Calculated properties

Q: What does r²SCAN ΔSCF give for an In atom (neighbours O at 2.03, 2.12 and 2.16 Å; H at 1.71 Å; nearest metal Zn at 3.03 Å; 1.71 Å from the defect) at an O vacancy holding two H (charge +2; as one H on metal and a hydroxyl; the missing O was bonded to 2 In and 1 Zn; nearest metals In at 2.0 Å, Zn at 2.5 Å, Zn at 2.8 Å, Zn at 3.7 Å and Ga at 4.0 Å) in a-InGaZnO$_{4}$ at a low density of 4.75 g/cm³ (remark: not checked against measurements; a learned potential made the glass; includes a lasting rearrangement of the glass; without the cell's charged background, about 0.2 eV higher per unit of positive charge)?
A: The core-level In 3d binding-energy shift (relative to its element's mean in the defect-free film) is 0.23 eV.